{"compound": "Na3LiWO5", "space_group": "P-1", "system": "(110) surface, 8.7 Å film", "method": "GAM", "E_vac − E_VBM [eV]": 4.8}
{"compound": "NbFeP", "space_group": "Pnma", "system": "(010) surface, 3.6 Å thick film", "method": "LDA", "remark": "doubtful: it includes the strain energy of another functional's geometry", "specific surface energy [J/m^2]": 3.2}